Calculated properties

Compound	System	Functional	Remark	Result
gaseous NbCl5(NHMe2)	name: pentachloro(dimethylamine)niobium	ωB97X-D3(BJ)	-	∠(Cl–Nb–N)_max 174 deg
diffusion of the interstitial C along the Σ5 (310)[001] symmetric tilt grain boundary in θ-CuAl2	-	RPBE	not checked against measurements; some host atoms leave their sites in the lowest form	energy change on moving the defect from bulk CuAl2 to the boundary (negative if energetically favourable) -0.23 eV
(001) facet of monoclinic-phase HfO2, fluorinated to 7.6 bridging F per nm²	Cl atom (bonded to Ti; Cl-Ti 2.17 Å) of intact adsorbed TiCl4, surface coverage 0.95 nm⁻²	r2SCAN on r2SCAN+rVV10 geometries	one of several forms of this termination; the surface is metastable, as it has a lower form	Bader atomic charge q(Cl) in the electronic ground state -0.45 e; final-state Bader charge of Cl, including the core-hole charge 0.14 e; adsorbate Bader electron gain in the core-hole state (overstates charge transfer) 0.21
amorphous SiO2 with 4.1×10¹⁴ F atoms/cm²	etch step (*O)SiF3 + CF3(g) → *O• + SiF3(CF3)(g) (CF3• breaking the last Si-O back bond, from the Si side; once the site has reacted with 1 HF), starting geometry around one Si atom: Si-F bonds of 1.56, 1.56 and 1.57 Å, Si-O bond of 1.60 Å, in a cell of 1.45 nm²	transition-state theory on RPBE//r2SCAN+rVV10	r2SCAN+rVV10 missed its lab check on barriers; one patch of a glass that a learned potential made; one site of one small amorphous model; semilocal DFT tends to lower or remove radicals' barriers; the surface is metastable, as it has a lower form	log10 of the rate of passing over the activation barrier in s⁻¹ per available site, gas reactant at 1 Torr, 25 °C -44.3; log10 of the rate of passing over the activation barrier in s⁻¹ per available site, gas reactant at 1 Torr, 250 °C -24.7; log10 of the rate of passing over the activation barrier in s⁻¹ per available site, gas reactant at 1 Torr, 600 °C -14.0